Formula  Space group  Case  Method  Result  observed
MoCu3  Pmmm, orthorhombic  -  mBEEF  calculated energy band gap 0.00 eV  -
Ta2Nb2SiC2  R3m, rhombohedral  R3m order with 21% unlike pairs  r²SCAN  mean density of states in a window of roughly ±0.4 eV centred on E_F 0.561 states/eV per atom; relative energy taking the R3m atomic ordering with 43% unlike-species pairs as zero -20.17 meV atom⁻¹  -
ordered SrSe0.25Te0.75  Cmmm, orthorhombic  +1.2% uniaxial strain along [100]  PBEsol  volume 34.7 Å³ per atom  -
Pt3O4  Pm-3n  -1% uniaxial strain along [001]  r²SCAN  crystal density 12.27 g/cm^3; ⟨d_NN⟩ 1.979 angstrom; shortest O–neighbor distance in the first coordination shell 1.979 angstrom; maximum distance from O to its first-shell neighbors 1.983 angstrom; mean ε_trans 0.352 %  unstrained Pt3O4 (cubic): density = 12.3 g/cm³